Computed values

Cr₆N₂PdPt (space group Fm3̄m) by LDA (remark: doubtful: the cell and its end members may not have kept one structure) → energy of mixing from Cr3PtN and Cr3PdN in the Pm-3m structure -0.630 meV/atom